Calculated properties

Task: estimate the rVV10 result for an atomically thin sheet of CoSb2F12 (P-1) (2 layers).
Answer: net magnetic moment μ 0.20 Bohr magnetons per atom

Task: estimate the DFT-LDA result for YCu4 (I4/mmm) (remark: doubtful: it includes the strain energy of another functional's geometry).
Answer: E_f -0.12 eV atom⁻¹

Task: estimate the DFT (PBEsol) result for SrNb5O8 (P4/m).
Answer: density of states N(E) averaged over approximately EF ± 0.4 eV 0.204 states/eV per atom

Task: estimate the HSE06 hybrid DFT result for the (100) surface of In2AsSb (P4/nmm) (5.7 Å film) (remark: doubtful).
Answer: density of states N(E) averaged over approximately EF ± 0.2 eV 0.349 states/eV per atom

Task: estimate the r2SCAN meta-GGA result for a neutral Ge vacancy (next to 2 Ge and 2 Si) in Ge2Si3 (Imma) (50-atom cell).
Answer: mean outward relaxation of the nearest neighbours around the defect -0.265 Å and largest host-atom relaxation distance 0.402 Å

Task: estimate the LDA (VWN) result for Cr substituting for Fe (site 1 of 2) in Fe3Pt4Cu (P4/mmm) (16.7% Cr) (remark: doubtful).
Answer: density of states N(E) averaged over approximately EF ± 0.4 eV 0.817 states/eV per atom, spin polarization ratio near the Fermi energy -33.28 %, total magnetic moment per cell 13.95 Bohr magnetons and largest on-site spin moment 2.876 Bohr magnetons

Q: What does r2SCAN meta-GGA give for Ti4SnTe8 (F-43m) (remark: doubtful; without LO-TO splitting)?
A: The maximum zone-center phonon frequency (no LO-TO splitting) is 233 cm-1.

Task: estimate the PBEsol+U result for the (100) face of CaHfV2O8 (I-4m2) (10.5 Å film).
Answer: calculated direct band gap 2.879 eV

Q: What does r2SCAN meta-GGA give for the (100) surface of Sc3As2Se (Immm) (7.6 Å film)?
A: The calculated energy gap is 0.00 eV.

Q: What does r²SCAN+D3(BJ)-ATM give for a neutral Rh-on-La antisite in La4Rh3 (I-43d) (28-atom cell, La-rich)?
A: The ΔEf is 3.48 eV.

Q: What does HSE06 hybrid DFT give for a neutral Ag vacancy (VAg) (site 2 of 2) in Ag2CuPTe4 (I-4) (32-atom cell)?
A: The calculated width of the largest electronic gap close to EF is 0.685 eV and the calculated gap between the highest occupied and lowest unoccupied levels is 0.000 eV.

Q: What does r2SCAN meta-GGA give for Hf3Ta4C7 (Cm)?
A: The lattice parameter a is 5.552 Å, the b-axis length is 3.204 Å and the unit-cell edge length c is 18.42 Å.

Q: What does BLYP give for Pt7Ni (Fm-3m)?
A: The density of states N(E) averaged over approximately EF ± 0.4 eV is 1.454 states/eV per atom, the spin polarization ratio near the Fermi energy is -21.79 % and the largest on-site spin moment is 0.871 Bohr magnetons.

Q: What does r²SCAN+rVV10 give for a neutral Pd vacancy (VPd) (11-fold site) in Pd6Sb2P (P31m) (27-atom cell, from the pure elements)?
A: The ΔEf is 0.52 eV.

Task: estimate the HISS result for the (100) face of ordered Mg0.4Zn0.6S0.2Se0.8 (Imm2) (8.0 Å film).
Answer: ionisation energy 6.86 eV

Task: estimate the SCAN0 result for a Bi substitutional on Sc (BiSc) in YScO2 (R-3m) (1 in 7) (remark: doubtful: the moment doesn't fit the electron count, so bands are partly filled on this k-mesh).
Answer: total magnetic moment per cell 1 Bohr magnetons and largest on-site spin moment 0.083 Bohr magnetons

Task: estimate the HSE06 hybrid DFT result for the (010) surface of Cs2PbSn2Te4 (C2/m) (8.8 Å film).
Answer: E_surf 0.20 J m⁻²

Task: estimate the r²SCAN+D3(BJ) result for Zr2TaS6 (C2/m).
Answer: E_f -1.65 eV atom⁻¹

Q: What does r²SCAN+SOC give for antifluorite K2ReBr6 (Fm-3m) (remark: not the ground state)?
A: The calculated energy gap is 1.20 eV.

Task: estimate the SevenNet-0 (machine-learned potential) result for Ti3Co (Imm2) (remark: doubtful: it relaxed to a cell whose proportions differ from the given one's by over 8%).
Answer: arithmetic mean of the Voigt and Reuss shear moduli 24.81 GPa, Young's modulus E in the Hill approximation 69.93 GPa, Hill-averaged Poisson ratio 0.409, polycrystalline P-wave velocity 5.392 km s⁻¹, shear sound speed (polycrystalline) 2.115 km s⁻¹ and Debye temperature derived from elastic moduli 288.4 K

Q: What does HSE06 hybrid DFT give for a neutral P vacancy (VP) (site 2 of 4) in TaNb5P6 (C2) (36-atom cell, from the pure elements) (remark: doubtful: it includes the strain energy of another functional's geometry)?
A: The ΔEf is 4.71 eV.

Task: estimate the AM05 result for a neutral Al vacancy (site 3 of 8) in Al8PAs5Sb2 (Cm) (32-atom cell, from the pure elements) (remark: doubtful: it includes the strain energy of another functional's geometry).
Answer: ΔEf 3.81 eV

Task: estimate the r2SCAN meta-GGA result for the (110) face of Mn4FePtNi4 (P4/m) (18.8 Å film).
Answer: E_surf 1.93 J m⁻²

Task: estimate the r²SCAN+D3(BJ) result for an atomically thin sheet of Pt3TiTeSe7 (Cm) (1 layer) (remark: doubtful).
Answer: ionisation energy 5.67 eV